DFT results

At the detailed balance with unit sticking on optB88-vdW//rev-vdW-DF2 level, SiI2 adsorbed on the Si-terminated CoSi2(111) surface (remark: the same calculation in rev-vdW-DF2 missed its lab check on binding energies) shows a log10 of the rate constant for desorption in s⁻¹ at 200 °C of -7.0, a log10 of the rate constant for desorption in s⁻¹ at 300 °C of -2.8 and a log10 of the rate constant for desorption in s⁻¹ at 400 °C of 0.1.
At the detailed balance with unit sticking on r²SCAN+rVV10//rev-vdW-DF2 level, SiCl2 on the silicon-terminated (021) surface of C49-phase TiSi2 (lattice parameters a < c < b) (remark: the same calculation in rev-vdW-DF2 missed its lab check on binding energies) shows a log10 of the rate constant for desorption in s⁻¹ at 200 °C of -9.1, a log10 of the rate constant for desorption in s⁻¹ at 300 °C of -4.6 and a log10 of the rate constant for desorption in s⁻¹ at 400 °C of -1.5.
At the detailed balance with unit sticking on RPBE//rev-vdW-DF2 level, Al/Rh-terminated RhAl(110) with adsorbed RhI3 (remark: the same calculation in rev-vdW-DF2 missed its lab check on binding energies; some starts fell apart, so it may be short-lived) shows a log10 of the rate constant for desorption in s⁻¹ at 200 °C of -27.5, a log10 of the rate constant for desorption in s⁻¹ at 300 °C of -19.6 and a log10 of the rate constant for desorption in s⁻¹ at 400 °C of -14.1.
At the detailed balance with unit sticking on r²SCAN+rVV10//rev-vdW-DF2 level, Al(CH3CH(CH2)CH3)2Br* on γ-TiAl(110) with Al termination (remark: the same calculation in rev-vdW-DF2 missed its lab check on binding energies; some starts fell apart, so it may be short-lived; the slab's lower magnetic state isn't used) shows a log10 of the rate constant for desorption in s⁻¹ at 200 °C of 1.7, a log10 of the rate constant for desorption in s⁻¹ at 300 °C of 4.7 and a log10 of the rate constant for desorption in s⁻¹ at 400 °C of 6.8.
At the detailed balance with unit sticking on r²SCAN+rVV10//rev-vdW-DF2 level, AlH2(Me-amd) adsorbed on Al-terminated θ-CuAl2(001) (Me-amd: N,N'-dimethylacetamidinate) (remark: the same calculation in rev-vdW-DF2 missed its lab check on binding energies) shows a log10 of the rate constant for desorption in s⁻¹ at 200 °C of -5.7, a log10 of the rate constant for desorption in s⁻¹ at 300 °C of -1.0 and a log10 of the rate constant for desorption in s⁻¹ at 400 °C of 2.3.
According to detailed balance with unit sticking on rev-vdW-DF2, SiHI3 adsorbed on Si-terminated hexagonal MoSi2(10-11) (remark: this method missed its lab check on binding energies) has a log10 of the rate constant for desorption in s⁻¹ at 200 °C of 10.5, a log10 of the rate constant for desorption in s⁻¹ at 300 °C of 11.6 and a log10 of the rate constant for desorption in s⁻¹ at 400 °C of 12.4.
At the detailed balance with unit sticking on optB88-vdW//rev-vdW-DF2 level, WO2I adsorbed on Si-terminated tetragonal WSi2(112) (remark: the same calculation in rev-vdW-DF2 missed its lab check on binding energies) shows a log10 of the rate constant for desorption in s⁻¹ at 200 °C of -32.7, a log10 of the rate constant for desorption in s⁻¹ at 300 °C of -23.7 and a log10 of the rate constant for desorption in s⁻¹ at 400 °C of -17.4.
At the detailed balance with unit sticking on rev-vdW-DF2 level, H2O adsorbed on Si-terminated NbSi2(10-12) (remark: this method missed its lab check on binding energies) shows a log10 of the rate constant for desorption in s⁻¹ at 200 °C of 10.6, a log10 of the rate constant for desorption in s⁻¹ at 300 °C of 11.3 and a log10 of the rate constant for desorption in s⁻¹ at 400 °C of 11.7.
According to detailed balance with unit sticking on RPBE//rev-vdW-DF2, MoOBr on Mo(321) (remark: the same calculation in rev-vdW-DF2 missed its lab check on binding energies; some starts fell apart, so it may be short-lived) has a log10 of the rate constant for desorption in s⁻¹ at 200 °C of -39.6, a log10 of the rate constant for desorption in s⁻¹ at 300 °C of -29.5 and a log10 of the rate constant for desorption in s⁻¹ at 400 °C of -22.4.
At the detailed balance with unit sticking on rev-vdW-DF2 level, dmbd adsorbed on Ru(0001) (dmbd: 2,3-dimethylbutadiene) (remark: this method missed its lab check on binding energies) shows a log10 of the rate constant for desorption in s⁻¹ at 200 °C of -9.0, a log10 of the rate constant for desorption in s⁻¹ at 300 °C of -4.2 and a log10 of the rate constant for desorption in s⁻¹ at 400 °C of -0.8.
According to detailed balance with unit sticking on rev-vdW-DF2, SiClI3 adsorbed on the Si-terminated Mo5Si3(110) surface (remark: this method missed its lab check on binding energies; some starts fell apart, so it may be short-lived) has a log10 of the rate constant for desorption in s⁻¹ at 200 °C of -8.4, a log10 of the rate constant for desorption in s⁻¹ at 300 °C of -3.9 and a log10 of the rate constant for desorption in s⁻¹ at 400 °C of -0.8.
According to detailed balance with unit sticking on RPBE//rev-vdW-DF2, AlBr on W(110) (remark: the same calculation in rev-vdW-DF2 missed its lab check on binding energies) has a log10 of the rate constant for desorption in s⁻¹ at 200 °C of -10.2, a log10 of the rate constant for desorption in s⁻¹ at 300 °C of -5.7 and a log10 of the rate constant for desorption in s⁻¹ at 400 °C of -2.6.
At the detailed balance with unit sticking on rev-vdW-DF2 level, AlH2Cl adsorbed on Al-terminated Al3Ti(110) (remark: this method missed its lab check on binding energies) shows a log10 of the rate constant for desorption in s⁻¹ at 200 °C of -2.4, a log10 of the rate constant for desorption in s⁻¹ at 300 °C of 0.9 and a log10 of the rate constant for desorption in s⁻¹ at 400 °C of 3.3.
According to detailed balance with unit sticking on rev-vdW-DF2, Si2Cl6 adsorbed on the NiSi (010) facet terminated by nickel and silicon (b axis shortest, c axis longest) (remark: this method missed its lab check on binding energies) has a log10 of the rate constant for desorption in s⁻¹ at 200 °C of 11.9, a log10 of the rate constant for desorption in s⁻¹ at 300 °C of 12.7 and a log10 of the rate constant for desorption in s⁻¹ at 400 °C of 13.2.
According to detailed balance with unit sticking on rev-vdW-DF2, surface-bound Al(CH3CH(CH2)CH3)2(acac) on IrAl(110) terminated by both aluminum and iridium atoms (acac: acetylacetonate) (remark: this method missed its lab check on binding energies) has a log10 of the rate constant for desorption in s⁻¹ at 200 °C of 0.9, a log10 of the rate constant for desorption in s⁻¹ at 300 °C of 4.6 and a log10 of the rate constant for desorption in s⁻¹ at 400 °C of 7.1.
According to detailed balance with unit sticking on RPBE//rev-vdW-DF2, I2 adsorbed on Si-terminated IrSi(011) (axes b < a < c) (remark: the same calculation in rev-vdW-DF2 missed its lab check on binding energies; some starts fell apart, so it may be short-lived) has a log10 of the rate constant for desorption in s⁻¹ at 200 °C of 10.1, a log10 of the rate constant for desorption in s⁻¹ at 300 °C of 11.0 and a log10 of the rate constant for desorption in s⁻¹ at 400 °C of 11.6.
At the detailed balance with unit sticking on rev-vdW-DF2 level, CH4 adsorbed at the Si-terminated (011) face of MnP-structured RhSi, with axes b < a < c (remark: this method missed its lab check on binding energies) shows a log10 of the rate constant for desorption in s⁻¹ at 200 °C of 11.3, a log10 of the rate constant for desorption in s⁻¹ at 300 °C of 11.4 and a log10 of the rate constant for desorption in s⁻¹ at 400 °C of 11.4.
According to detailed balance with unit sticking on r²SCAN+rVV10//rev-vdW-DF2, SiCl2 adsorbed on the Si-terminated TaSi2(10-12) surface (remark: the same calculation in rev-vdW-DF2 missed its lab check on binding energies) has a log10 of the rate constant for desorption in s⁻¹ at 200 °C of -7.0, a log10 of the rate constant for desorption in s⁻¹ at 300 °C of -3.0 and a log10 of the rate constant for desorption in s⁻¹ at 400 °C of -0.1.
At the detailed balance with unit sticking on r²SCAN+rVV10//rev-vdW-DF2 level, c-C(CHCH3)CHCHCHCH on NiAl(110) with mixed Al/Ni termination (remark: the same calculation in rev-vdW-DF2 missed its lab check on binding energies) shows a log10 of the rate constant for desorption in s⁻¹ at 200 °C of 1.7, a log10 of the rate constant for desorption in s⁻¹ at 300 °C of 4.6 and a log10 of the rate constant for desorption in s⁻¹ at 400 °C of 6.7.
At the detailed balance with unit sticking on rev-vdW-DF2 level, Al(C2H5)2Cl adsorbed on Al/Sc-terminated Al3Sc(111) (remark: this method missed its lab check on binding energies) shows a log10 of the rate constant for desorption in s⁻¹ at 200 °C of 0.1, a log10 of the rate constant for desorption in s⁻¹ at 300 °C of 3.2 and a log10 of the rate constant for desorption in s⁻¹ at 400 °C of 5.3.
At the detailed balance with unit sticking on rev-vdW-DF2 level, CH3NH2 adsorbed on N/Ti-terminated TiN(100) (remark: this method missed its lab check on binding energies) shows a log10 of the rate constant for desorption in s⁻¹ at 200 °C of 6.7, a log10 of the rate constant for desorption in s⁻¹ at 300 °C of 8.3 and a log10 of the rate constant for desorption in s⁻¹ at 400 °C of 9.5.
According to detailed balance with unit sticking on r²SCAN+rVV10//rev-vdW-DF2, CH3Cl adsorbed on Rh(111) (remark: the same calculation in rev-vdW-DF2 missed its lab check on binding energies; the slab's lower magnetic state isn't used) has a log10 of the rate constant for desorption in s⁻¹ at 200 °C of 7.6, a log10 of the rate constant for desorption in s⁻¹ at 300 °C of 8.8 and a log10 of the rate constant for desorption in s⁻¹ at 400 °C of 9.7.
According to detailed balance with unit sticking on r²SCAN+rVV10//rev-vdW-DF2, SiH2Br2 adsorbed on Si-terminated HfSi(210) (axes b < c < a) (remark: the same calculation in rev-vdW-DF2 missed its lab check on binding energies; some starts fell apart, so it may be short-lived) has a log10 of the rate constant for desorption in s⁻¹ at 200 °C of -4.6, a log10 of the rate constant for desorption in s⁻¹ at 300 °C of -0.9 and a log10 of the rate constant for desorption in s⁻¹ at 400 °C of 1.7.
According to detailed balance with unit sticking on rev-vdW-DF2, fluorine adatom on the silicon-terminated NiSi2(111) surface (remark: this method missed its lab check on binding energies) has a log10 of the rate constant for desorption in s⁻¹ at 200 °C of -42.6, a log10 of the rate constant for desorption in s⁻¹ at 300 °C of -32.6 and a log10 of the rate constant for desorption in s⁻¹ at 400 °C of -25.6.
At the detailed balance with unit sticking on optB88-vdW//rev-vdW-DF2 level, Si-terminated PtSi(011) slab (axes b < a < c) carrying adsorbed SiClF3 (remark: the same calculation in rev-vdW-DF2 missed its lab check on binding energies) shows a log10 of the rate constant for desorption in s⁻¹ at 200 °C of 12.3, a log10 of the rate constant for desorption in s⁻¹ at 300 °C of 12.8 and a log10 of the rate constant for desorption in s⁻¹ at 400 °C of 13.1.
At the detailed balance with unit sticking on optB88-vdW//rev-vdW-DF2 level, NH3 adsorbed on Hf/N-terminated HfN(100) (remark: the same calculation in rev-vdW-DF2 missed its lab check on binding energies; the program warned about an electronic state) shows a log10 of the rate constant for desorption in s⁻¹ at 200 °C of 4.1, a log10 of the rate constant for desorption in s⁻¹ at 300 °C of 5.9 and a log10 of the rate constant for desorption in s⁻¹ at 400 °C of 7.2.
According to detailed balance with unit sticking on RPBE//rev-vdW-DF2, H2 adsorbed on Ni-terminated δ-Ni2Si(100) (axes b < a < c) (remark: the same calculation in rev-vdW-DF2 missed its lab check on binding energies) has a log10 of the rate constant for desorption in s⁻¹ at 200 °C of 11.2, a log10 of the rate constant for desorption in s⁻¹ at 300 °C of 11.8 and a log10 of the rate constant for desorption in s⁻¹ at 400 °C of 12.1.
At the detailed balance with unit sticking on RPBE//rev-vdW-DF2 level, Al/Co-terminated CoAl(110) with adsorbed SiO (remark: the same calculation in rev-vdW-DF2 missed its lab check on binding energies) shows a log10 of the rate constant for desorption in s⁻¹ at 200 °C of -5.2, a log10 of the rate constant for desorption in s⁻¹ at 300 °C of -1.5 and a log10 of the rate constant for desorption in s⁻¹ at 400 °C of 1.1.
At the detailed balance with unit sticking on r²SCAN+rVV10//rev-vdW-DF2 level, HCN adsorbed on the Si-terminated Mo3Si(110) surface (remark: the same calculation in rev-vdW-DF2 missed its lab check on binding energies) shows a log10 of the rate constant for desorption in s⁻¹ at 200 °C of 0.9, a log10 of the rate constant for desorption in s⁻¹ at 300 °C of 3.8 and a log10 of the rate constant for desorption in s⁻¹ at 400 °C of 5.8.
At the detailed balance with unit sticking on optB88-vdW//rev-vdW-DF2 level, O3 on Ir(211) (remark: the same calculation in rev-vdW-DF2 missed its lab check on binding energies; a stray imaginary mode, so a lower structure may lie near; some starts fell apart, so it may be short-lived) shows a log10 of the rate constant for desorption in s⁻¹ at 200 °C of -22.7, a log10 of the rate constant for desorption in s⁻¹ at 300 °C of -16.1 and a log10 of the rate constant for desorption in s⁻¹ at 400 °C of -11.5.
At the detailed balance with unit sticking on RPBE//rev-vdW-DF2 level, SiBr2 adsorbed on Si-terminated ZrSi2(021) (axes c < a < b) (remark: the same calculation in rev-vdW-DF2 missed its lab check on binding energies; some starts fell apart, so it may be short-lived) shows a log10 of the rate constant for desorption in s⁻¹ at 200 °C of 0.3, a log10 of the rate constant for desorption in s⁻¹ at 300 °C of 3.2 and a log10 of the rate constant for desorption in s⁻¹ at 400 °C of 5.2.
At the detailed balance with unit sticking on rev-vdW-DF2 level, Si/Ti-terminated Ti5Si3(0001) with adsorbed H2 (remark: this method missed its lab check on binding energies; the program warned about an electronic state) shows a log10 of the rate constant for desorption in s⁻¹ at 200 °C of 10.9, a log10 of the rate constant for desorption in s⁻¹ at 300 °C of 11.4 and a log10 of the rate constant for desorption in s⁻¹ at 400 °C of 11.8.